Ti₂GeF₁₂ (R-3, rhombohedral) (NM calculation) was studied in r2SCAN+U+rVV10, where its ΔHf equals -3.2 eV atom⁻¹.

Within r²SCAN, Zr₃Fe₅Al (P6₃/mmc, hexagonal) is found to have a ΔHf of -0.3 eV atom⁻¹.

Within r²SCAN, PdAg₄Au₇ (P3m1, trigonal) is found to have a ΔHf of -0.1 eV atom⁻¹.

RbLiO (Pnma) was studied in HSE06, where its ΔHf equals -1.4 eV atom⁻¹.

Within r²SCAN, NbV27S48 (C2/m) is found to have a ΔHf of -1.1 eV atom⁻¹.

Within r²SCAN, FeB (I4₁/amd, tetragonal) is found to have a ΔHf of -0.3 eV atom⁻¹. Measurements on FeB (orthorhombic, Pnma) find a formation enthalpy of -71.2 kJ/mol, or -0.369 eV/atom.

Within r²SCAN, Nb₂S₃ (P6₃/mmc, hexagonal) is found to have a ΔHf of -1.3 eV atom⁻¹.

CsZn4Ga5Te3Se3S6 (P1) was studied in r2SCAN+rVV10, where its ΔHf equals -0.8 eV atom⁻¹.

SrNi₄O₈ (R-3m, rhombohedral) was studied in r2SCAN+U, where its ΔHf equals -1.3 eV atom⁻¹.

ScInN₂ (R-3m, rhombohedral) was studied in r²SCAN, where its ΔHf equals -1.0 eV atom⁻¹.

Within r2SCAN+U, NiGeTeO6 (P-31c) is found to have a ΔHf of -1.4 eV atom⁻¹.

Within r2SCAN+rVV10, RbTa₂SbO₈ (P2/c, monoclinic) is found to have a ΔHf of -2.5 eV atom⁻¹.

Within HSEsol, chalcopyrite CdGeAs₂ is found to have a ΔHf of -0.1 eV atom⁻¹. In experiments on CdGeAs2 (I-42d), the formation enthalpy is -64.8 kJ/mol.

Within r2SCANh, AuGa₃₁As₈P₂₄ (R3m, rhombohedral) is found to have a ΔHf of -0.5 eV atom⁻¹.

Within r²SCAN, Na₂ThOs₄Si₂P₂ (I4/mmm, tetragonal) is found to have a ΔHf of -0.6 eV atom⁻¹.

CuAu₃ (I4/mmm, tetragonal) was studied in r²SCAN, where its ΔHf equals 0.0 eV atom⁻¹. Experiment gives CuAu3 (phase not stated) a formation enthalpy of -16.1 kJ/mol (298 K).